Simulation summary

At the HSE06 level, As_{Si} in Pd1 Sc6 Si2 in P31m, no. 157 (1 in every 6 substituted) (remark: doubtful: the cells may differ in a second way, such as a distortion that only some of them made, so their differences needn't come from the stated change) shows a substitution energy of -1.46 eV. At the PBEsol level, Au_{Pd} in La2 Pb1 Pd2 in P4/mbm, no. 127 (1 in every 12 substituted) shows a substitution energy of 0.03 eV. At the PET-OMat-S (machine-learned potential) level, Ga_{Zn} in Ca5 O6 Zn1 in C2/m, no. 12 (1 in every 4 substituted) shows a substitution energy of 0.18 eV. At the HSE06+D3(BJ) level, Bi_{Sb} (next to 6 Te) in S3 Sb4 Se1 Te2 in Cm, no. 8 (1 in every 12 substituted) shows a substitution energy of -0.22 eV. At the HSE06 level, In substituting for Au in La2AuGe in P4/mmm (1 in 8) (remark: doubtful: it relaxed to a cell whose proportions differ from the given one's by over 8%) shows a substitution energy of 0.59 eV. According to r2SCAN, Fe_{Mn} (site 2 of 4) in Mn13 Si3 in Pm-3m, no. 221 (1 in every 26 substituted) (remark: doubtful) has a substitution energy of 0.63 eV. According to r2SCAN+SOC, Ga_{In} in Ba4 In2 Zn1 in I4/mmm, no. 139 (1 in every 8 substituted) (remark: doubtful: it includes the strain energy of another functional's geometry) has a substitution energy of 0.31 eV. According to r2SCAN+SOC, Sr substituting for Ba in BaPt2Ga2 in I4/mmm (1 in 5) (remark: doubtful: it includes the strain energy of another functional's geometry) has a substitution energy of -0.20 eV. According to HSE06, Ga_{Pb} (site 1 of 2) in Hf1 O6 Pb2 Sn1 in R3, no. 146 (1 in every 6 substituted) (remark: doubtful: it includes the strain energy of another functional's geometry) has a substitution energy of 0.92 eV. At the r2SCAN+SOC level, Pd_{Cu} (5-fold site) in Cu2 La1 Sb1 Sn1 in Cmme, no. 67 (1 in every 12 substituted) (remark: doubtful: it includes the strain energy of another functional's geometry) shows a substitution energy of -1.00 eV. According to SevenNet-0 (machine-learned potential), As_{S} (site 2 of 3) in Al1 P1 S3 Se1 in P1, no. 1 (1 in every 18 substituted) has a substitution energy of 1.29 eV. At the r2SCAN+SOC level, La_{Ba} in Ba1 O4 Y2 in Cmcm, no. 63 (1 in every 4 substituted) shows a substitution energy of -0.12 eV.